Within PBE, Re₂Na₂AsP (P4mm) (under +3% of biaxial strain in the (001) plane) is found to have an a of 4.085 Å and a cell parameter along the c axis of 7.032 Å.

Within PBE, the (010) Cu₂ClBr surface (Pmc2₁) (13.2 Å film) (remark: doubtful: it includes the strain energy of another functional's geometry) is found to have a γ_surf of -0.27 J/m2.

AlYN₂ (P3m1) was studied in HSE06, where its theoretical E_gap equals 2.84 eV.

NbTaAgLiO₆ (R3) was studied in SevenNet-l3i5 (machine-learned potential), where its atomic volume equals 12.1 Å3/atom.